Q: What does r²SCAN give for hexagonal TiIrGe (P63/mmc, #194)?
A: The lattice constant a is 4.337 Å and the lattice constant c is 5.458 Å.